r²SCAN gives a Pt-on-Ni substitution (site 4 of 5) in Ru<sub>2</sub>Co<sub>3</sub>Ni<sub>5</sub> in P3m1, #156 (20% Pt-doped) (remark: doubtful: the cells may be in different spin or electronic states, so their differences needn't come from the stated change) a total spin magnetic moment of the cell of 9.117 μB. LDA predicts that a neutral N monovacancy (site 9 of 9) in BiN<sub>9</sub> in P-1, #2 (40 atoms/cell) has a total spin magnetic moment of the cell of 1 μB and a largest on-site spin moment of 0.528 μB.